Computed values

We ran HSE06 on V(Zn)⁰ (13-fold site) in Au2CuZn4 (#166) (28-atom host supercell) and found that its DOS within ~0.4 eV of EF is 0.231 states/eV per atom.
We ran r2SCAN+SOC on the BaGaSbF (1 0 0) surface (#129) (9.6 Å slab) and found that its E_surf is 0.35 J m-2.
When the SrHN (0 0 1) surface (#63) (10.8 Å slab) is calculated with LDA (remark: doubtful: it includes the strain energy of another functional's geometry), the E_surf is 0.42 J m-2.
When the Ag2CdSiSeTe3 (0 1 0) surface (#8) (8.8 Å slab) is calculated with HSE06, the E_surf is 0.31 J m-2.